First-principles data

(111)-oriented bixbyite In2O3 with a clean surface, ligand transfer O* + BBr3 → O-BBr2* + Br*, which hands Br to a top In atom (originally bonded to 5 O), 1.78 nm² supercell; rev-vdW-DF2//r²SCAN+rVV10 (remark: not checked against measurements; includes a rearrangement of the surface; the ligand ends on another atom); reaction energy (from the separated reactants to the product): -1.60 eV
non-crystalline In–Ga–Zn oxide with [In]:[Ga]:[Zn] = 2:1:3, O atom (bonded to 3 In and 1 Zn; 3.12 Å from the defect) at interstitial H (charge +1; as a hydroxyl; nearest metals In at 2.4 Å, Zn at 2.4 Å, Zn at 2.5 Å, Zn at 2.6 Å and Zn at 2.7 Å); r2SCAN (remark: not checked against measurements; a learned potential made the glass; without the cell's charged background, about 0.2 eV higher per unit of positive charge; with the core hole its sign may differ); initial-state O 1s binding-energy shift (relative to its element's mean in the defect-free film): -0.35 eV; initial-state O 1s binding-energy shift (relative to the same atom without the defect): -0.02 eV
α-cristobalite SiO2(101) with 4.9 single silanols per nm², reaction O-Ni(EtCp)* + H2O → O-Ni(OH)* + EtCpH (co-reactant's ligand exchange; following O-H* + Ni(EtCp)2 → O-Ni(EtCp)* + EtCpH; the grafted Ni is bonded to one O and one OH of the surface), 1.63 nm² cell; rev-vdW-DF2//r²SCAN+rVV10 (remark: r2SCAN+rVV10 missed its lab check on barriers; a lower path may exist); activation barrier (from the adsorbed state): 1.39 eV; transition-state energy (relative to the separated reactants): 0.64 eV; reverse barrier (from the adsorbed products): 0.35 eV; overall barrier (largest rise from any state to a later one, desorption included): 1.79 eV
monoclinic hafnium oxide, N(i)-Nb(Hf) pair, charge +1, spin 1/2, about C1 symmetry, nucleus: O with 2 Hf at 2.06 Å and 1 Nb at 2.10 Å, 2.6 Å from the atom with the most spin; PBEsol on HSE06 geometries (remark: this charge is never the stable one); isotropic ¹⁷O hyperfine coupling a: -6.36 MHz; axial ¹⁷O hyperfine coupling b (A∥ = a + 2b): -5.58 MHz; quadrupole coupling eQVzz/h of ¹⁷O: -1.35 MHz; net spin on the atom (in its Voronoi cell): 0.034 electrons
W substituting for Ru at the coincidence interface of RuAl(110) with Ta-terminated WC-type TaN(0001), one solute atom per 1.51 nm², matched at 6:10 surface cells, rotated by 24.7°, TaN strained by 1.6% and -0.5%; RPBE (remark: not checked against measurements; an idealized interface, with no sites tried inside the TaN); segregation energy from a substitutional site in bulk RuAl (negative if bound) (most stable site): -0.07 eV
splitting of surface-bound SiH3CH3 into surface-bound SiH2CH3 and H on the Ni/Si-terminated (111) face of NiSi already carrying 6.9 adsorbed chlorine atoms per square nanometer, supercell area of 1.16 nm²; harmonic transition-state theory on r²SCAN+rVV10//rev-vdW-DF2 (remark: the same calculation in rev-vdW-DF2 missed its lab check on clean surfaces' barriers; the layer rearranges into a higher form than its reference, and a lower one may exist; the saddle has no imaginary mode on a rigid slab; the surface itself rearranges); log10 of the backward rate constant in s⁻¹ (300 °C, per site at unit coverages): 9.2
beta-Ga2O3 (space group C2/m), Mo on Ga's site, charge 0, spin 3/2, on the Ga site with 6 O at a mean 2.00 Å, about Cs symmetry, nucleus: O with 2 Ga at 1.82 Å and 1 Mo at 2.06 Å, 2.06 Å from the atom with the most spin; HSE06; principal ¹⁷O hyperfine value (smallest in size): -1.76 MHz; principal ¹⁷O hyperfine value (middle in size): 2.21 MHz; principal ¹⁷O hyperfine value (largest in size): 4.81 MHz; core-polarization part of the isotropic ¹⁷O hyperfine coupling: 1.82 MHz
amorphous oxide of In and Zn in the atomic ratio 1:2, nearest metal to an H on metal at interstitial H (charge -1); LAK on r²SCAN geometries (remark: such values missed their lab check, which had only other elements; a learned potential made the glass; most sites probably have a lower form); size of the quadrupole coupling C_Q of ¹¹⁵In (mean over 4 sites where that is In): 216 MHz; size of the quadrupole coupling C_Q of ¹¹⁵In (lowest of 4 sites where that is In): 181 MHz; size of the quadrupole coupling C_Q of ¹¹⁵In (highest of 4 sites where that is In): 245 MHz; scatter (1σ) of the size of the quadrupole coupling C_Q of ¹¹⁵In (over 4 sites where that is In): 30 MHz
amorphous oxide of In and Ga in the atomic ratio 1:1, O atom (bonded to 3 In and 1 Ga; 2.65 Å from the defect) at an O vacancy with one H 3.2 Å away (charge -1; as H on metal; the missing O was bonded to 3 In and 1 Ga; the metals nearest to the vacant site are Ga at 1.7 Å, In at 1.8 Å, In at 2.5 Å, Ga at 3.6 Å and Ga at 3.7 Å); r2SCAN (remark: such values missed their lab check; a learned potential made the glass; metals trap two of the electrons, and in HSE06 such forms are almost never as stable as charge +1); quadrupole coupling C_Q of ¹⁷O: -1.96 MHz; field-gradient asymmetry η: 0.80
the reaction CCHNH2* → CCHNH* + H* on Co/Si-terminated CoSi2(110); rev-vdW-DF2; N-H distance in the transition state (breaking bond): 1.43 Å; magnitude of the transition state's imaginary frequency (rigid slab): 982 cm-1; net Bader charge on the adsorbate in the transition state: -1.71 e; zero-point correction to the forward barrier: -0.18 eV
gaseous ZnCl2(PMe3), name: dichloro(trimethylphosphine)zinc; G0W0@ωB97X-D3(BJ)//ωB97X-D3(BJ) (remark: not checked against measurements); binding energy of occupied level 8 (counted from the highest, with levels of like energy grouped): 14.9 eV; binding energy of occupied level 9 (counted from the highest, with levels of like energy grouped): 15.3 eV; binding energy of occupied level 10 (counted from the highest, with levels of like energy grouped): 16.0 eV; binding energy of occupied level 11 (counted from the highest, with levels of like energy grouped): 16.4 eV; binding energy of occupied level 12 (counted from the highest, with levels of like energy grouped): 17.0 eV; binding energy of occupied level 13 (counted from the highest, with levels of like energy grouped): 19.1 eV
ZnMgO2 (space group #26), Cr(Mg), ordered phase of the alloy; r²SCAN with HSE06 band edges (remark: a further charge may be stable; this method missed its lab check); lowest stable charge: 0.00 e